Calculated properties

diamond cubic Si in Fd-3m, Na on Si's site, with the pure elements as reservoirs; hybrid DFT (HSE06) (remark: not checked against measurements); energy of formation for net charge +2 with the electron chemical potential at the VBM 3.69 eV
Al$_{4}$Sb$_{3}$As in P$\bar{4}$3m, H interstitial defect, alloy with ordered site occupancies, growth conditions best suited to forming the defect, μ_H − μ_H(elemental) = -0.71 eV; r2SCAN+rVV10 with HSE06 band edges (remark: a lower state may be missing; not checked against measurements); energy of formation for net charge +1 with the electron chemical potential at the VBM 1.31 eV; energy of formation for net charge 0 with the electron chemical potential at the VBM 2.40 eV; energy of formation for net charge -1 with the electron chemical potential at the VBM 2.51 eV; E$_{form}$ (E$_{F}$ at midgap) 1.80 eV
C-type lanthanum oxide, Hf atom occupying a La lattice site, Wyckoff 8a site with 6 O neighbours, mean distance 2.45 Å, under the most favourable growth conditions, Δμ_Hf = -0.01 eV and Δμ_La = -0.21 eV relative to the elemental phases; r2SCAN with HSE06 band edges (remark: a lower state may be missing; not converged with the cell's size; not checked against measurements); energy of formation for net charge -1 with the electron chemical potential at the VBM 6.63 eV
GaAl7N8 in Cm, interstitial Pt, an ordered alloy, in the growth that favours it most, with chemical potentials relative to the elements of -1.36 eV for Pt; r2SCAN with HSE06 band edges (remark: a lower state may be missing; not checked against measurements); energy of formation for net charge +1 with the electron chemical potential at the VBM 7.12 eV; energy of formation for net charge -1 with the electron chemical potential at the VBM 13.47 eV; energy of formation for net charge -2 with the electron chemical potential at the VBM 18.19 eV; energy of formation for net charge -3 with the electron chemical potential at the VBM 24.05 eV
B-niobium pentoxide, Co atom occupying a Nb lattice site, under the most favourable growth conditions for the dopant, Δμ_Co = -1.77 eV and Δμ_Nb = -7.36 eV relative to the elemental phases; r2SCAN with HSE06 band edges (remark: an unsure finite-size correction; not checked against measurements); energy of formation for net charge +6 with the electron chemical potential at the VBM -2.39 eV
rock-salt lead selenide, Pd interstitial defect, under the most favourable growth conditions for the dopant, Δμ_Pd = -0.19 eV relative to the elemental phase; r2SCAN+rVV10 with HSE06 band edges (remark: a lower state may be missing; the defect may not keep this charge in a larger cell; not checked against measurements); energy of formation for net charge +1 with the electron chemical potential at the VBM 1.29 eV
GaAlSb2 in P-4m2, N on Sb's site, an ordered alloy, in the growth that favours it most, with chemical potentials relative to the elements of -2.87 eV for N and 0 eV for Sb; r2SCAN+rVV10 with HSE06 band edges (remark: not checked against measurements); energy of formation for net charge 0 with the electron chemical potential at the VBM 3.71 eV; energy of formation for net charge -1 with the electron chemical potential at the VBM 4.75 eV; energy of formation for net charge -2 with the electron chemical potential at the VBM 5.83 eV; E$_{form}$ (E$_{F}$ at midgap) 3.71 eV
rhombohedral Bi2Te3 in R-3m, Mn on Bi's site, in the growth that favours it most, with chemical potentials relative to the elements of -1.18 eV for Mn and -0.55 eV for Bi; r2SCAN+rVV10 with HSE06 band edges (remark: not checked against measurements); energy of formation for net charge 0 with the electron chemical potential at the VBM 0.66 eV; energy of formation for net charge -1 with the electron chemical potential at the VBM 0.73 eV; E$_{form}$ (E$_{F}$ at midgap) 0.31 eV